Simulation summary

MACE-MPA-0 (machine-learned potential) predicts that intermetallic MoAl5 (R32, no. 155) (remark: without LO-TO splitting) has a top zone-centre optical mode of 339 cm^-1.